First-principles data

compound & space group & theory & absorption cross section per unit volume of a small sphere in water from 400 to 700 nm [μm²/μm³] & absorption cross section per unit volume of a small sphere in water from 700 to 1350 nm [μm²/μm³] \\
\hline
Ir$_{3}$Zn$_{7}$ & C2/m & r²SCAN & 19 & 5.5 \\
CaMg$_{2}$In$_{8}$ & C2/m & r²SCAN & 6.1 & 1.5 \\